Computed values

Within r2SCAN+rVV10, a coherent epitaxial Ag film on Al(100) (3 atomic layers) is found to have a work function of 4.25 eV, a shortest distance from the first layer to substrate Al of 2.79 Å, a magnitude of the top layer's Hirshfeld spin moment per atom of 0.00 μB and a top layer's d-band centre relative to the Fermi level of -4.44 eV.
Within r2SCAN+rVV10, a coherent epitaxial Al film on Pd(100) (2 atomic layers) (remark: the slab's magnetism may be an artefact) is found to have a work function of 4.66 eV, a shortest distance from the first layer to substrate Pd of 2.55 Å, a Bader charge per atom of the first layer of 1.25 e and a magnitude of the top layer's Hirshfeld spin moment per atom of 0.00 μB.
CH-covered Si-terminated tetragonal MoSi2(112) (slab area 1.24 × 10⁻¹⁴ cm² per cell) was studied in rev-vdW-DF2 (remark: the surface itself rearranges), where its work function (10.5 per nm²) equals 3.92 eV, its mean Bader charge per adsorbate (10.5 per nm²) equals -1.80 e, its work function (12.1 per nm²) equals 3.97 eV and its mean Bader charge per adsorbate (12.1 per nm²) equals -1.79 e.
Within rev-vdW-DF2, B adatom overlayer on Ni(111) (slab area 0.85 × 10⁻¹⁴ cm² per cell) (remark: the surface itself rearranges; lies above a mixture of thinner and denser layers in rev-vdW-DF2) is found to have a work function (4.7 per nm²) of 4.99 eV and a mean Bader charge per adsorbate (4.7 per nm²) of -0.06 e.
Within rev-vdW-DF2//r2SCAN+rVV10, copper (100) surface, bare before adsorption, with 7.9 × 10¹⁴ N atoms/cm² adsorbed (periodic surface cell, 1.01 nm² in area) (remark: r2SCAN+rVV10 missed its lab check on level shifts) is found to have a work function of 4.90 eV and a change in work function from the unmodified surface of 0.14 eV.
Within rev-vdW-DF2, an adlayer of atomic P on Al/Ir-terminated IrAl(110) (1.02 nm² cell) is found to have a work function (7.8 per nm²) of 5.10 eV, a mean Bader charge per adsorbate (7.8 per nm²) of -0.25 e, a work function (9.8 per nm²) of 5.02 eV, a mean Bader charge per adsorbate (9.8 per nm²) of -0.14 e, a work function (11.7 per nm²) of 4.78 eV and a mean Bader charge per adsorbate (11.7 per nm²) of -0.18 e.
a coherent epitaxial Ti film on Ir(100) (3 atomic layers) was studied in r2SCAN+rVV10, where its work function equals 4.22 eV, its shortest distance from the first layer to substrate Ir equals 2.71 Å, its magnitude of the top layer's Hirshfeld spin moment per atom equals 1.20 μB and its top layer's d-band centre relative to the Fermi level equals 1.34 eV.
A full inhibitor layer of CF3COOH (bound by CF3COOH → C2O2F3* + ½ H2) on bare Ru(0001) (1.57 nm² cell, 6.3 molecules per nm²) was studied in r2SCAN+rVV10, where its work function equals 6.09 eV.
an atomic H overlayer on Si-terminated PtSi(011), with axes b < a < c (slab area 1.58 × 10⁻¹⁴ cm² per cell) was studied in rev-vdW-DF2 (remark: the surface itself rearranges), where its work function (23.4 per nm²) equals 4.50 eV and its mean Bader charge per adsorbate (23.4 per nm²) equals -0.25 e.
Within RPBE//r2SCAN+rVV10, aluminum (110) surface, bare before adsorption, with 1.1 × 10¹⁴ Cl atoms/cm² adsorbed (periodic surface cell, 0.90 nm² in area) (remark: r2SCAN+rVV10 missed its lab check on level shifts) is found to have a work function of 4.54 eV and a change in work function from the unmodified surface of 0.51 eV.
O adatom overlayer on Ir(211) (slab area 1.09 × 10⁻¹⁴ cm² per cell) was studied in rev-vdW-DF2, where its work function (0.9 per nm²) equals 5.70 eV, its mean Bader charge per adsorbate (0.9 per nm²) equals -0.75 e, its work function (3.7 per nm²) equals 6.24 eV, its mean Bader charge per adsorbate (3.7 per nm²) equals -0.72 e, its work function (5.5 per nm²) equals 6.39 eV and its mean Bader charge per adsorbate (5.5 per nm²) equals -0.72 e.
A freestanding NW (wire axis ∥ [001], D = 0.59 nm) of Mo2N [I41/amd] (18-atom Mo12N6 repeat unit) was studied in RPBE on rescaled r2SCAN geometries (remark: this method missed its lab check on elements' work functions; counted from a Fermi level inside its gap), where its work function equals 3.56 eV.
Within RPBE on rescaled r2SCAN geometries, an isolated 1.04 nm thick (100) slab of AlRu [Pm-3m] (7 atomic planes, Al termination on each side, ordered O adsorption on the top surface at 5.6 atoms nm⁻²) (remark: this method missed its lab check on elements' work functions) is found to have a work function (mean of the top and bottom faces) of 3.79 eV.
Within rev-vdW-DF2, an overlayer of CH3 on Si-terminated MnP-type RhSi(011) (axes b < a < c) (slab area 1.58 × 10⁻¹⁴ cm² per cell) is found to have a work function (0.6 per nm²) of 4.78 eV, a mean Bader charge per adsorbate (0.6 per nm²) of -0.64 e, a work function (2.5 per nm²) of 4.64 eV, a mean Bader charge per adsorbate (2.5 per nm²) of -0.64 e, a work function (3.8 per nm²) of 4.54 eV and a mean Bader charge per adsorbate (3.8 per nm²) of -0.64 e.
Within r2SCAN+rVV10, one Ag atom on free-standing graphene with a divacancy whose 4 rim atoms each carry one H (where it lands, in a periodic sheet of 74 atoms) is found to have a work function (on the atom's side) of 4.18 eV.
Within r2SCAN+rVV10, pseudomorphic Co on Pt(111) (2 monolayers) (remark: the slab's magnetism may be an artefact) is found to have a work function of 4.32 eV, a shortest distance from the first layer to substrate Pt of 2.60 Å, a Bader charge per atom of the first layer of 0.28 e, a magnitude of the top layer's Hirshfeld spin moment per atom of 2.01 μB and a top layer's d-band centre relative to the Fermi level of -1.85 eV.
Within rev-vdW-DF2, an adlayer of Cp on Si-terminated HfSi(210) (axes b < c < a) (slab area 1.07 × 10⁻¹⁴ cm² per cell) is found to have a work function (0.9 per nm²) of 4.15 eV, a mean Bader charge per adsorbate (0.9 per nm²) of -0.52 e, a work function (1.9 per nm²) of 4.03 eV, a mean Bader charge per adsorbate (1.9 per nm²) of -0.54 e, a work function (2.8 per nm²) of 3.95 eV and a mean Bader charge per adsorbate (2.8 per nm²) of -0.56 e.
an adlayer of CH on N/Ti-terminated TiN(100) (1.07 nm² cell) was studied in rev-vdW-DF2, where its work function (7.5 per nm²) equals 4.07 eV, its mean Bader charge per adsorbate (7.5 per nm²) equals -0.28 e, its work function (9.3 per nm²) equals 3.90 eV, its mean Bader charge per adsorbate (9.3 per nm²) equals -0.25 e, its work function (11.2 per nm²) equals 3.81 eV and its mean Bader charge per adsorbate (11.2 per nm²) equals -0.24 e.
an adlayer of acac on Mo(111) (1.2 nm² cell, acac: acetylacetonate) was studied in rev-vdW-DF2 (remark: a forced packing, past saturation), where its work function (5.0 per nm²) equals 4.33 eV and its mean Bader charge per adsorbate (5.0 per nm²) equals -0.98 e.
a single Re atom on unsupported graphene with a 5-7-7-5 Stone-Wales defect (adsorption geometry, 72-atom sheet under periodic boundary conditions) was studied in r2SCAN+rVV10, where its work function (on the atom's side) equals 4.27 eV.
Within r2SCAN+rVV10, one Ti atom on free-standing monolayer 1T-TiS2 with one S vacancy in the upper face (where it lands from above, in a periodic sheet of 47 atoms) is found to have a work function (on the atom's side) of 5.29 eV.
An isolated 1.21 nm thick (110) slab of Rh [Fm-3m] (9-layer slab) was studied in DFT-r2SCAN (remark: this method missed its lab check on elements' work functions; magnetic here, unlike the bulk, perhaps spuriously), where its work function equals 4.48 eV.
An isolated 1.82 nm thick (110) slab of Si2W [I4/mmm] (8-layer slab) was studied in RPBE on rescaled r2SCAN geometries (remark: this method missed its lab check on elements' work functions), where its work function equals 4.14 eV.
Within RPBE on rescaled r2SCAN geometries, a freestanding NW (wire axis ∥ [2-1-10], D = 0.81 nm) of Os [P63/mmc] (10 atoms per unit cell) (remark: this method missed its lab check on elements' work functions) is found to have a work function of 4.86 eV.
Within RPBE//r2SCAN+rVV10, platinum (111) surface, bare before adsorption, with 1.2 × 10¹⁴ H atoms/cm² adsorbed (periodic surface cell, 0.80 nm² in area) (remark: r2SCAN+rVV10 missed its lab check on level shifts; r2SCAN+rVV10's magnetism here may be an artefact) is found to have a work function of 5.45 eV and a change in work function from the unmodified surface of -0.05 eV.
Within rev-vdW-DF2, Al/Sc-terminated Al3Sc(111) with an adlayer of H atoms (slab area 1.16 × 10⁻¹⁴ cm² per cell) is found to have a work function (10.3 per nm²) of 4.08 eV, a mean Bader charge per adsorbate (10.3 per nm²) of -0.83 e, a work function (13.8 per nm²) of 4.25 eV, a mean Bader charge per adsorbate (13.8 per nm²) of -0.77 e, a work function (17.2 per nm²) of 4.11 eV and a work function (23.2 per nm²) of 4.47 eV.
Within PBEsol on rescaled r2SCAN geometries, a free-standing 0.62 nm thick (111) film of NiSi2 [Fm-3m] (6 atomic layers, both faces Si-terminated and cut 0.78 Å above the next Ni layer, with 8 N atoms/nm² adsorbed in an ordered layer on the top face) (remark: this method missed its lab check on elements' work functions) is found to have a work function (mean of the top and bottom faces) of 5.64 eV.
Within r2SCAN+rVV10, a coherent epitaxial V film on Pt(111) (3 atomic layers) (remark: the slab's magnetism may be an artefact) is found to have a work function of 4.15 eV, a shortest distance from the first layer to substrate Pt of 2.61 Å, a Bader charge per atom of the first layer of 0.49 e, a magnitude of the top layer's Hirshfeld spin moment per atom of 1.59 μB and a top layer's d-band centre relative to the Fermi level of 0.71 eV.
free-standing monolayer 1H-TaS2 with one Ta vacancy (supercell containing 47 atoms, periodic in-plane) was studied in rev-vdW-DF2, where its work function equals 5.86 eV.
Within r2SCAN+rVV10, a coherent epitaxial Al layer on clean TiC(100) (1 ML coverage) is found to have a work function of 4.46 eV, a shortest distance from the first layer to substrate C of 2.02 Å, a Bader charge per atom of the first layer of 0.57 e and a magnitude of the top layer's Hirshfeld spin moment per atom of 0.00 μB.
Within r2SCAN+rVV10, a coherent epitaxial Fe film on Ag(111) (2 atomic layers) is found to have a work function of 3.96 eV, a shortest distance from the first layer to substrate Ag of 2.76 Å, a Bader charge per atom of the first layer of 0.18 e, a magnitude of the top layer's Hirshfeld spin moment per atom of 3.09 μB and a top layer's d-band centre relative to the Fermi level of -1.10 eV.
free-standing pristine graphene, at 6% biaxial tension was studied in r2SCAN+rVV10, where its work function equals 4.75 eV.